DFT results

[HSE06] In3GaPSb3 (P1), neutral Ga-on-Sb antisite (next to 4 In), 32-atom cell: calculated gap between filled and empty levels = 0.000 eV
[HSEsol] Mo2VSe5Te, Al incorporated on the Mo sublattice (Al(Mo)) (next to 4 Se and 2 Te) in a sheet, site fraction 1/6 (remark: doubtful: the moment doesn't fit the electron count, so bands are partly filled on this k-mesh): calculated gap between filled and empty levels = 0.000 eV, net spin moment of the cell = 0.997 μB, largest spin moment on one atom = 1.310 μB
[HSE06] chalcopyrite CdSnAs2, Ga incorporated on the Cd sublattice (GaCd), site fraction 1/8: calculated gap between filled and empty levels = 0.000 eV
[LDA] In5Ga3As3Sb5 (Cm), S incorporated on the As sublattice (SAs) (site 1 of 3), site fraction 1/6: calculated gap between filled and empty levels = 0.000 eV
[LDA] CsKCd2Sb2 (P-3m1), neutral Sb vacancy, 24-atom cell: calculated gap between filled and empty levels = 0.000 eV
[HSE06] rhombohedral BaBiO3, Na incorporated on the Bi sublattice (NaBi) (site 2 of 2), site fraction 1/8 (remark: doubtful: the cell's symmetry or starting geometry may have kept it from a lower structure): calculated gap between filled and empty levels = 0.000 eV
[AM05+U] Ag2ZnSiO4 (Pc), Au substituting for Zn, 1 in 4: calculated gap between filled and empty levels = 0.000 eV
[rVV10] RhTeBr (P3m1), Mn substituting for Rh, 1 in 9: calculated gap between filled and empty levels = 0.000 eV